Calculated properties

When thermal ALD of Ru on Ru(10-15) from Ru(cymene)(chd), then O3 (doses: 10 Pa for 2 s then 100 Pa for 10 s, with 5 s purges, chd: 1,3-cyclohexadiene, cymene: p-cymene) is calculated with a mean-field microkinetic model on rev-vdW-DF2 (worse than guessing on published processes) (remark: this model missed its lab check; every site acts as a step edge in the model; the precursor already loosens a ligand as it lands; the model has no sink for the precursor's carbon, so any that stays limits growth; saturation is unsure, as dense layers rebuild the surface; unlimited, CVD-like growth from an endless supply of gas, with solid C favoured), the net growth per cycle (GPC) of Ru at 400 °C is 690 atoms/nm².